Crystal  System  Theory  Remark  Desorption energy of the gaseous product [eV]
α-cristobalite SiO2(101) with 4.9 single silanols per nm²  reaction O-H* + MoOCl4 → O-MoOCl3* + HCl (first ligand exchange), 1.63 nm² cell  ωB97M-V//r2SCAN+rVV10 with a CCSD(T) cluster correction  not checked against measurements  0.61